Computed values

formula; space group; method; result
CaEuAu₂Bi₂; P3m1; r2SCAN+rVV10; "closest Au–Bi contact distance 2.86 Å; closest Ca–Au contact distance 3.10 Å; closest Eu–Au contact distance 3.18 Å"
Y₄Mg₂C; Cmmm; r²SCAN; "closest Y–C contact distance 2.39 Å; nearest-neighbour Mg–Mg distance 3.32 Å"